compound	case	theory	remark	E_F relative to the VB edge [eV]	shift of the absorption edge to higher energy [eV]	optical effective mass of the conduction electrons [m_0]	unscreened plasma frequency [eV]
tellurium-doped InP (F-43m) with a dopant concentration of 7.3×10²⁰ atoms/cm³ (3.7% of the phosphorus replaced)	neutral dopants in a periodic supercell, lattice constants fixed at the undoped r2SCAN+rVV10 values, without SOC	TASK on r2SCAN geometries	the same calculation in HSE06 missed its lab check; the sampled k-points may miss some valleys	2.551	0.817	0.287	1.87